Calculations on BaBPF10 (space group P-62m, #189) with DFT (PBEsol) (remark: doubtful) yield a reciprocal of the direction-averaged inverse hole effective mass of 8.422 m0. With DFT (PBEsol), we obtain for SnZrN2 (space group Ima2, #46) a reciprocal of the direction-averaged inverse hole effective mass of 0.636 m0. Calculations on GeSi2O6 (space group C222, #21) (+1% uniaxial deformation along [001]) with DFT (PBE) (remark: doubtful) yield a reciprocal of the direction-averaged inverse hole effective mass of 2.876 m0. With PBEsol+D3(BJ), we obtain for arsenous iodide (space group R-3, #148) a reciprocal of the direction-averaged inverse hole effective mass of 1.165 m0. With PW91, we obtain for rock-salt calcium monoselenide (at 0.5 gigapascals) a reciprocal of the direction-averaged inverse hole effective mass of 0.404 m0. Calculations on In2ClI (space group Amm2) (+3.6% biaxial strain in the (001) plane, other dimensions held) with rVV10 yield a reciprocal of the direction-averaged inverse hole effective mass of 0.389 m0, a total energy per atom referenced to zero strain of 11.03 meV atom⁻¹ and an average in-plane stress (σxx + σyy)/2 (tensile > 0) of 1.321 GPa. With r2SCAN+D3(BJ), we obtain for LaLuAl2O6 (space group I-42m, #121) (at 1.5 gigapascals) a reciprocal of the direction-averaged inverse hole effective mass of 1.128 m0. Calculations on Zr2HfTiO8 (space group Immm, #71) with DFT (PBEsol) yield a reciprocal of the direction-averaged inverse hole effective mass of 1.994 m0. With DFT (PBEsol), we obtain for NaLiAs2Se4 (space group Cm) (+2% uniaxial strain along [010], other dimensions held) (remark: doubtful) a reciprocal of the direction-averaged inverse hole effective mass of 0.568 m0. With DFT (PBE), we obtain for TiSi2O6 (space group C222) (+0.75% biaxial strain in the (001) plane) (remark: doubtful) a reciprocal of the direction-averaged inverse hole effective mass of 2.162 m0. With PBE+D3, we obtain for SnSiS4 (space group P2, #3) (remark: doubtful) a reciprocal of the direction-averaged inverse hole effective mass of 1.599 m0. Calculations on Na3LiZn2S4 (space group Imm2, #44) (uniaxial ε_[100] = +2.4%, ε⊥ = 0) with DFT (r2SCAN) (remark: doubtful) yield a reciprocal of the direction-averaged inverse hole effective mass of 0.732 m0. Calculations on PbMgSSe (space group P6_3mc, #186) with DFT (r2SCAN) yield a reciprocal of the direction-averaged inverse hole effective mass of 0.716 m0. Calculations on rutile germanium(IV) oxide (+1.6% uniaxial deformation along [100]) with GLLB-SC yield a reciprocal of the direction-averaged inverse hole effective mass of 1.371 m0. Calculations on Ga4Se3S (space group P3m1, #156) with PBE+D2 yield a reciprocal of the direction-averaged inverse hole effective mass of 0.261 m0. Calculations on LaPb2TaO6 (space group C2/m, #12) with DFT (PBE) yield a reciprocal of the direction-averaged inverse hole effective mass of 0.900 m0. Calculations on SnSi7C8 (space group R3m, #160) (+0.5% (0001) biaxial strain) with GFN1-xTB (tight binding) yield a reciprocal of the direction-averaged inverse hole effective mass of 2.020 m0. With SCAN, we obtain for potassium aluminium tetrafluoride (space group I-4m2, #119) (in the KGaF4 lattice) a reciprocal of the direction-averaged inverse hole effective mass of 3.873 m0. With vdW-DF-cx, we obtain for Ca3SnBr8 (space group P3m1, #156) a reciprocal of the direction-averaged inverse hole effective mass of 2.801 m0. Calculations on Al2SeS (space group R3m, #160) (at 1.5 gigapascals) with r2SCAN+rVV10 yield a reciprocal of the direction-averaged inverse hole effective mass of 0.498 m0. With revTPSS, we obtain for Ge3Si7 (space group Imm2, #44) (+1.5% (001) biaxial strain) (remark: doubtful: the gap is so narrow that the bands may be inverted) a reciprocal of the direction-averaged inverse hole effective mass of 0.176 m0. Calculations on rhombohedral Ba2BiTaO6 with optB88-vdW (remark: doubtful) yield a reciprocal of the direction-averaged inverse hole effective mass of 0.437 m0. Calculations on ZrGeSi2O8 (space group P3m1, #156) with SCAN yield a reciprocal of the direction-averaged inverse hole effective mass of 2.032 m0. With DFT (r2SCAN), we obtain for a 2D form of Sb6SSe4Te4 (remark: doubtful) a reciprocal of the direction-averaged inverse hole effective mass of 0.527 m0.